{"formula": "ZnMnAs", "sg": "P4/nmm", "xc": "GGA-PBE", "average DOS within approximately ±0.4 eV of the Fermi level [states/eV per atom]": 0.627, "maximum spin magnetic moment on a single atom [Bohr magnetons]": 3.540}
{"formula": "GaInO4Si", "sg": "C2/m, monoclinic", "xc": "AM05", "remark": "doubtful: it includes the strain energy of another functional's geometry", "heat of formation [eV per atom]": -1.68}
{"formula": "NbNi4Sn", "sg": "F-43m, cubic", "xc": "rev-vdW-DF2", "magnetic moment [μB per atom]": 0.14}
{"formula": "MgO2Sn", "sg": "P-6m2, hexagonal", "xc": "GGA-PBEsol", "atomic volume [A^3/atom]": 15.4}
{"formula": "FeCoMnNi", "sg": "Pmmm", "case": "-2% uniaxial strain along [100]", "xc": "revTPSS", "average DOS within approximately ±0.2 eV of the Fermi level [states/eV per atom]": 1.218, "Fermi-surface average of vF [10⁵ m/s]": 2.813, "spin polarisation of the electronic states near the Fermi level [%]": 28.92, "maximum spin magnetic moment on a single atom [Bohr magnetons]": 1.829}
{"formula": "FeNaO2", "sg": "C2/m, monoclinic", "case": "-1% biaxial strain in the (001) plane", "xc": "PBEsol+U", "maximum spin magnetic moment on a single atom [Bohr magnetons]": 4.129, "experiment": "unstrained FeNaO2 (β, Pna21): ordered moment = 4.2 μB (for Fe, 290 K)"}
{"formula": "cubic spinel CuO4Rh2", "xc": "GGA-PBEsol", "heat of formation [eV per atom]": -0.72}
{"formula": "B4P2AsSb", "sg": "R3m", "xc": "GGA-PBE", "theoretical density [g/cc]": 4.507, "avg. NN distance rNN [angstrom]": 2.016, "lattice parameter a [angstrom]": 3.396, "lattice parameter c [angstrom]": 33.40, "average distance from the B site to its 4 nearest neighbors [angstrom]": 2.085}